{"formula": "Zr2AuAg", "sg": "Pmm2", "case": "on the lattice of Zr2AuZn", "xc": "r²SCAN+rVV10", "density of states within about 0.2 eV of the Fermi energy [states/eV per atom]": 1.023, "average v_F [10⁵ m/s]": 3.239}
{"formula": "hcp Au", "case": "+1% strain applied along the [112̄0] axis", "xc": "HSE12s", "density of states within about 0.2 eV of the Fermi energy [states/eV per atom]": 0.256, "average v_F [10⁵ m/s]": 14.63}
{"formula": "TiTeH2", "sg": "R-3m", "xc": "LDA", "density of states within about 0.2 eV of the Fermi energy [states/eV per atom]": 0.197}
{"formula": "GaAl3N2Sb2", "sg": "P3m1", "xc": "HISS+SOC", "density of states within about 0.2 eV of the Fermi energy [states/eV per atom]": 0.165}
{"formula": "Sc₂Zr₂Au", "sg": "I4/mmm", "xc": "TM", "density of states within about 0.2 eV of the Fermi energy [states/eV per atom]": 1.254}
{"formula": "RbCrSe₂", "sg": "I4̄m2", "xc": "r2SCAN", "density of states within about 0.2 eV of the Fermi energy [states/eV per atom]": 0.442, "average v_F [10⁵ m/s]": 3.311, "spin polarisation in the vicinity of the Fermi level [%]": 100, "modulus of rigidity (Hill average) [GPa]": 14.72, "Hill Young's modulus E_H [GPa]": 38.04, "elastic modulus C11 [GPa]": 52.99}
{"formula": "Ta₂WCu", "sg": "Fm3̄m", "xc": "HSE06", "density of states within about 0.2 eV of the Fermi energy [states/eV per atom]": 0.640, "average v_F [10⁵ m/s]": 3.608, "modulus of rigidity (Hill average) [GPa]": 65.80, "Hill Young's modulus E_H [GPa]": 179.5, "elastic modulus C11 [GPa]": 280.6, "elastic modulus C12 [GPa]": 189.6}
{"formula": "MoAs₂", "sg": "C2/m", "case": "relaxed from C2", "xc": "PBEsol", "density of states within about 0.2 eV of the Fermi energy [states/eV per atom]": 0.349, "modulus of rigidity (Hill average) [GPa]": 95.51, "Hill Young's modulus E_H [GPa]": 238.0, "total-energy difference E − E_C2/m [meV per atom]": 0.00, "Poisson's ratio (Voigt–Reuss–Hill average)": 0.246, "isotropic aggregate V_P [km s⁻¹]": 5.883}
{"formula": "IrGe₂", "sg": "Pnnm", "xc": "GAM", "density of states within about 0.2 eV of the Fermi energy [states/eV per atom]": 0.416}
{"formula": "BaAlZn₂", "sg": "Fm3̄m", "xc": "HSE12s", "remark": "doubtful", "density of states within about 0.2 eV of the Fermi energy [states/eV per atom]": 0.298}
{"formula": "Hf₂TiS₂Se₄", "sg": "P3m1", "case": "(0001)-plane biaxial strain: -1.5%", "xc": "r²SCAN+D3(BJ)", "density of states within about 0.2 eV of the Fermi energy [states/eV per atom]": 0.092, "strain-induced change in total energy [meV per atom]": 5.170, "⟨σ_∥⟩ (tension positive) [GPa]": -2.376}
{"formula": "Nb₂InC", "sg": "R3̄m", "xc": "r²SCAN+rVV10", "density of states within about 0.2 eV of the Fermi energy [states/eV per atom]": 0.465, "average v_F [10⁵ m/s]": 4.639}
{"formula": "MnSnN2", "sg": "I-42d", "case": "on the lattice of ZnSnN2", "xc": "TASK", "density of states within about 0.2 eV of the Fermi energy [states/eV per atom]": 0.021, "spin polarisation in the vicinity of the Fermi level [%]": 99.39, "maximum atom-resolved spin moment [μB]": 4.444}
{"formula": "TaNbV₃", "sg": "Cm", "xc": "optB86b-vdW", "density of states within about 0.2 eV of the Fermi energy [states/eV per atom]": 1.547}
{"formula": "LaRuSi", "sg": "P4/nmm", "xc": "SCAN", "density of states within about 0.2 eV of the Fermi energy [states/eV per atom]": 0.699}
{"formula": "ScHfW₄", "sg": "F4̄3m", "xc": "HSE06", "density of states within about 0.2 eV of the Fermi energy [states/eV per atom]": 0.582}
{"formula": "CoNiAl₂", "sg": "P4/mmm", "xc": "PBEsol", "density of states within about 0.2 eV of the Fermi energy [states/eV per atom]": 0.574, "average v_F [10⁵ m/s]": 3.634}
{"formula": "CaScCu₂Pb₂", "sg": "P3̄m1", "case": "(0001)-plane biaxial strain: +0.5%", "xc": "LDA", "density of states within about 0.2 eV of the Fermi energy [states/eV per atom]": 0.465, "⟨σ_∥⟩ (tension positive) [GPa]": 0.734}
{"formula": "Co₄PtNi", "sg": "P6/mmm", "case": "under 12 GPa pressure", "xc": "MS-B86bl", "density of states within about 0.2 eV of the Fermi energy [states/eV per atom]": 0.762, "spin polarisation in the vicinity of the Fermi level [%]": -64.55, "maximum atom-resolved spin moment [μB]": 1.952}
{"formula": "Mn5Fe", "sg": "P-62m", "case": "+2.25% shear strain between [11-20] and [1-100]", "xc": "LDA", "density of states within about 0.2 eV of the Fermi energy [states/eV per atom]": 1.244}
{"formula": "Ba3Ca", "sg": "P4/mmm", "case": "on the lattice of Ba3Sr", "xc": "WC", "remark": "doubtful: the average over energy may be far from the value at the Fermi level itself, and can even change the other way", "density of states within about 0.2 eV of the Fermi energy [states/eV per atom]": 1.111}
{"formula": "Zr2WSi6", "sg": "C222", "xc": "PBEsol+SOC", "density of states within about 0.2 eV of the Fermi energy [states/eV per atom]": 0.241}
{"formula": "Ba₂Al₃Sn", "sg": "Pmm2", "xc": "PBEsol+D3(BJ)", "density of states within about 0.2 eV of the Fermi energy [states/eV per atom]": 0.575}
{"formula": "ZrNbSiC", "sg": "P63mc", "case": "on the lattice of ZrNbAlC", "xc": "r²SCAN+SOC", "density of states within about 0.2 eV of the Fermi energy [states/eV per atom]": 0.375}